Computed values

## hydroxylated (-111) surface of monoclinic HfO2 with 2.3 terminal OH/nm² and 2.3 bridging OH/nm², band of the antisymmetric Mo-Cl stretch of Cl bonded to Hf and Mo (one mode per cell) at the reacting site after the step O-H* + MoOCl4 → O-MoOCl3* + HCl, 1.3 nm² supercell
DFT (PBEsol) results
remark: not checked against measurements; other bonds also changed, which the equation doesn't show; the product may have lower forms; less sure, as it couples to atoms that were held; rough, from few k-points
infrared intensity (per cell, summed over both in-plane directions): 140 km/mol

## α-cristobalite SiO2(101) with a single-silanol density of 4.9 nm⁻², band of the bend of OH bonded to Ga and Si (one mode per cell) at the reacting site after the step Ga-O-H* + HfCl4 → Ga-O-HfCl3* + HCl (earlier: GaMe3 binds at O-H and loses Me as CH4, then H2O replaces the grafted group's Me with OH, releasing CH4 (twice)), 1.6 nm² supercell
DFT (PBEsol) results
remark: not checked against measurements; another conformer than in r2SCAN+rVV10; the product may have lower forms; rough, from few k-points
infrared intensity (per cell, summed over both in-plane directions): 180 km/mol

## bare Mo(110), band of the antisymmetric deformation of CH3 bonded to Si (2 modes per cell) at the reacting site before the step F* + SiMe3* → SiMe3F (earlier: SiMe3F dissociates at its bond to F), 1.1 nm² cell
r2SCAN+rVV10 results
remark: not checked against measurements
infrared intensity (per cell, field normal to the surface): 0.6 km/mol

## pristine Si(001)(2×1), band of the Si-H stretch of SiH bonded to C and two Cl (one mode per cell) at the reacting site after the step SiH2Cl2(g) → SiHCl2* + H* (at the two atoms of one dimer (bare Si and bare C)), 2.4 nm² supercell
DFT (PBEsol) results
remark: not checked against measurements; the product may have lower forms
infrared intensity (per cell, field normal to the surface): 0.2 km/mol

## (2×2)-O/Ru(0001), 0.25 ML in hcp hollow sites, band of the Al-C stretch of CH3 bonded to Al and Ru (mixed with the Al-O stretch of O bonded to Al and three Ru; the higher in wavenumber of 2 such; one mode per cell) at the reacting site after the step AlMe3 → AlMe2* + Me*, 1.0 nm² supercell
DFT (PBEsol) results
remark: not checked against measurements; the product may have lower forms
infrared intensity (per cell, field normal to the surface): 2.0 km/mol

## β-Si3N4(0001) with 6.0 NH2 and 6.0 NH per nm², band of the twist of NH2 bonded to Hf and Si (mixed with the wag of NH2 bonded to Hf and Si; one mode per cell) at the reacting site after the step N-H* + HfI4 → N-HfI3* + HI, 1.5 nm² cell
rev-vdW-DF2 results
remark: not checked against measurements; the product may have lower forms
infrared intensity (per cell, field normal to the surface): 4.6 km/mol

## AlN(10-10) with NH2 and H coadsorbed one per site on all first-layer Al and N atoms respectively, band of the Al-N stretch of NH2 bonded to Al (mixed with the motion of the slab's own bonds; 5 modes per cell) at the reacting site before the step N-H* + N-Hf(NH2)3* → (N)2Hf(NH2)2* + NH3 (earlier: HfCl4 binds at N-H and loses Cl as HCl, then NH3 replaces the grafted group's Cl with NH2, releasing HCl (three times)), 0.9 nm² supercell
r2SCAN+rVV10 results
remark: not checked against measurements
infrared intensity (per cell, field normal to the surface): 88 km/mol

## bare Ge(100), with buckled dimers (p(2×2)), band of the skeletal bend at Ge bonded to three Ge and N (one mode per cell) at the reacting site after the step Hf(NEtMe)4 → Hf(NEtMe)3* + NEtMe*, 1.3 nm² cell
DFT (PBEsol) results
remark: not checked against measurements; another conformer than in r2SCAN+rVV10; the product may have lower forms; rough, from few k-points
infrared intensity (per cell, summed over both in-plane directions): 64 km/mol

## bare (111)-oriented Rh, band of the skeletal bend at CH bonded to two C and Rh (mixed with the antisymmetric Rh-C stretch of CH bonded to two C and Rh; Rh-C stretch of CH bonded to two C and Rh; the 3rd highest in wavenumber of 3 such; one mode per cell) at the reacting site after the step RuCp2 → Ru(C5H5)* + C5H5*, 1.0 nm² supercell
r2SCAN+rVV10 results
remark: not checked against measurements; the product may have lower forms
infrared intensity (per cell, field normal to the surface): 0.0 km/mol

## bare Ir(111), band of the C-C stretch of CH bonded to two C and Ir (mixed with the skeletal bend at Ir bonded to two C and 9 Ir; the 3rd highest in wavenumber of 3 such; one mode per cell) at the reacting site after the step RuCp2 → Ru(C5H5)* + C5H5*, 1.0 nm² cell
DFT (PBEsol) results
remark: not checked against measurements; the product may have lower forms
infrared intensity (per cell, field normal to the surface): 0.9 km/mol

## SiC(11-20) (4H polytype, otherwise H-capped), band of the bend of SiH bonded to three C (6 modes per cell) beside the reacting site before the step SiH4(g) → SiH3* + H* (at two bonded surface atoms (bare Si and bare C)), 1.1 nm² supercell
r2SCAN+rVV10 results
remark: not checked against measurements; less sure, as it couples to atoms that were held
infrared intensity (per cell, field normal to the surface): 17 km/mol

## hydroxylated bixbyite Y2O3(111), with 3.1 bridging OH per nm², band of the antisymmetric deformation of CH3 bonded to Si (6 modes per cell) at the reacting site after the step O-H* + SiMe3(NMe2) → O-SiMe3* + HNMe2, 1.9 nm² cell
rev-vdW-DF2 results
remark: not checked against measurements; the product may have lower forms
infrared intensity (per cell, field normal to the surface): 7.4 km/mol

## ZrO2(-111) (monoclinic, clean surface), band of the skeletal bend at N bonded to two C and two Zr (mixed with the antisymmetric Zr-N stretch of N bonded to two C and two Zr; skeletal bend at Zr bonded to N and six O; the lower in wavenumber of 2 such; one mode per cell) at the reacting site after the step SiMe3(NMe2) → SiMe3* + NMe2*, 1.3 nm² supercell
rev-vdW-DF2 results
remark: not checked against measurements; the product may have lower forms; less sure, as it couples to atoms that were held
infrared intensity (per cell, field normal to the surface): 8.8 km/mol